- gaseous SeH(OEt), name: ethoxohydridoselenium: ωB97X-D3(BJ) Hirshfeld charge on the Se atom 0.09 e, Hirshfeld charge on the lone H on the central Se 0.04 e, Hirshfeld charge on the ethoxo ligand -0.12 e
- theta-Al2O3 (space group C2/m), vacancy of Al, charge +2, spin 3/2, on the Al site with 4 O at a mean 1.77 Å, about C1 symmetry, nucleus: O with 2 Al at 1.90 Å, with the most spin: PBEsol on HSE06 geometries (remark: a lower, rearranged state exists; the state is in doubt; the ground state is unsure) isotropic ¹⁷O hyperfine coupling a -10.0 MHz, axial ¹⁷O hyperfine coupling b (A∥ = a + 2b) -36.8 MHz, quadrupole coupling eQVzz/h of ¹⁷O -12.6 MHz, net spin on the atom (in its Voronoi cell) 0.789 electrons
- electron-impact fragmentation of (SiF<sub>3</sub>)<sub>2</sub>O gas into the anion SiF<sub>3</sub>O⁻ and the cation SiF<sub>3</sub>⁺, parent molecule: hexafluorodisiloxane: ωB97M-V//ωB97X-D3(BJ) (remark: not checked against measurements) thermochemical threshold energy at 0 K 11.04 eV
- hydroxylated m-ZrO<sub>2</sub>(-111) with 4.5 bridging OH/nm², reaction Ru(dmbd)(CO)3 → RuC9H10O3* (in which its C bonds to the surface's O; Ru(dmbd)(CO)3 = tricarbonyl(2,3-dimethylbutadiene)ruthenium), 1.33 nm² of surface per supercell: r²SCAN+rVV10 C-O distance at the transition state (a bond that the reaction forms) 1.91 Å, lower bound on the transition state's imaginary frequency 270 cm-1
- the reaction B2* → 2 B* on Ru(0001): RPBE//rev-vdW-DF2 (remark: not checked against measurements) reaction energy (each species adsorbed separately) 0.15 eV
- the gas-phase dissociative electron attachment e⁻ + Ge(NHMe)4 → Ge(NHMe)3⁻ + NHMe: r²SCAN-D4//ωB97X-D3(BJ) (remark: not checked against measurements) thermochemical threshold energy at 0 K 1.55 eV
- HF on bare CoSi<sub>2</sub>(111) terminated by a Si-Co-Si trilayer, molecularly adsorbed at 0.91 per nm²: r²SCAN+rVV10 net Bader charge on the adsorbate -0.08 e, work function change on adsorption 0.58 eV
- gas-phase ion-pair formation e⁻ + AlMe2(Me-amd) → AlMe2⁺ + Me-amd⁻ + e⁻, Me-amd: N,N'-dimethylacetamidinato: r²SCAN-D4//ωB97X-D3(BJ) (remark: not checked against measurements) thermochemical threshold energy at 0 K 9.57 eV
- reduced-density amorphous InGaZnO<sub>4</sub> (ρ = 4.75 g cm⁻³), O atom (bonded to 1 Ga and 2 Zn; 2.73 Å from the defect) at an O vacancy (charge 0; the missing O was bonded to 2 In and 1 Ga; nearest metals Ga at 1.4 Å, In at 1.7 Å, In at 2.3 Å, Ga at 3.3 Å and Zn at 3.8 Å): r2SCAN meta-GGA (remark: such values missed their lab check; a learned potential made the glass) quadrupole coupling C_Q of ¹⁷O 4.55 MHz, field-gradient asymmetry η 0.79
- clean (110) surface of molybdenum, tricarbonyl(cycloheptatriene)molybdenum adsorbed, 1.12 nm² of surface per supercell: transition-state theory on r²SCAN+rVV10 (remark: the adsorbed molecule has a nearly broken bond) Arrhenius activation energy of molecular desorption (250 °C) 6.10 eV, log10 of the prefactor of molecular desorption in s⁻¹ (250 °C) 20.7, log10 of the rate constant of molecular desorption in s⁻¹ (150 °C) -52.1, log10 of the rate constant of molecular desorption in s⁻¹ (250 °C) -38.1, log10 of the rate constant of molecular desorption in s⁻¹ (350 °C) -28.7, log10 of the rate constant of molecular desorption in s⁻¹ (450 °C) -21.9
- Ti2SnC MAX phase (space group P63/mmc), averaged over orientations, single crystal with fully diffuse surfaces: RPBE + a Boltzmann size-effect model (remark: not checked against measurements; its bulk resistivity comes from a calculation that missed its lab check) square-wire resistivity at 295 K (5 nm wide) 53.8 μΩ cm, square-wire resistivity at 295 K (10 nm wide) 35.6 μΩ cm, square-wire resistivity at 295 K (20 nm wide) 26.5 μΩ cm, square-wire resistivity at 295 K (50 nm wide) 21.4 μΩ cm
- WOCl<sub>3</sub>(OH<sub>2</sub>)⁺ + Cl dissociation pathway of isolated WOCl<sub>4</sub>(OH<sub>2</sub>)⁺: ωB97M-V//ωB97X-D3(BJ) (remark: not checked against measurements) dissociation energy at 0 K 0.61 eV
- reaction AlH(Me-amd)* → Al(Me-amd)* + H* on Rh(111), Me-amd: N,N'-dimethylacetamidinate: RPBE//rev-vdW-DF2 activation barrier from the adsorbed reactant 0.02 eV
- amorphous SiO2 with 4.1 OH per nm², reaction Ru(acac)2(CO)2 → Ru(acac)2(CO)* + CO (Ru(acac)2(CO)2 = bis(acetylacetonato)dicarbonylruthenium) at a full inhibitor layer of (dimethylamino)trimethylsilane (bound by SiMe3(NMe2) + H* → SiC3H9* + C2H7N; 2.8 per nm²), less one molecule per cell,, 1.45 nm² cell, gas at 10 Pa: transition-state theory on HSE06-D3(BJ)//r²SCAN+rVV10 (remark: not checked against measurements; an unconfirmed saddle; crowded by its periodic images; one patch of a glass that a learned potential made; the slab has a lower form; with estimated vibrations) log10 of the net rate per site in s⁻¹, ignoring competing reactions (150 °C) -18.3, log10 of the net rate per site in s⁻¹, ignoring competing reactions (250 °C) -15.5, log10 of the net rate per site in s⁻¹, ignoring competing reactions (350 °C) -13.6
- model native oxide of Mo: a-MoO<sub>3</sub>, 4.1 OH nm⁻², reaction MoOF4 → MoOF3* + F*, at a gas pressure of 10 Pa, in a 1.46 nm² simulation cell: transition-state theory on ωB97M-V//r²SCAN+rVV10 (remark: r2SCAN+rVV10 missed its lab check on sticking probabilities; from a constrained structure, not a true saddle; one patch of a glass that a learned potential made; the product can fall back, so it assumes a further step that takes 1 s; with estimated vibrations) log10 of the net rate per site in s⁻¹, ignoring competing reactions (150 °C) -5.4, log10 of the net rate per site in s⁻¹, ignoring competing reactions (250 °C) -5.6, log10 of the net rate per site in s⁻¹, ignoring competing reactions (350 °C) -6.7, log10 of the net rate per site in s⁻¹, ignoring competing reactions (450 °C) -7.6
- tetragonal (P42/nmc) HfO2 with Ti on 6.25% of the cation sites, clamped to the polar phase's (001) plane at -3% biaxial strain, in its own lowest orientation, one quasi-random Hf30Ti2O64 cell: r²SCAN+rVV10 (remark: not checked against measurements; the tetragonal cell is distorted, and is tetragonal only on average) mean optical permittivity 4.79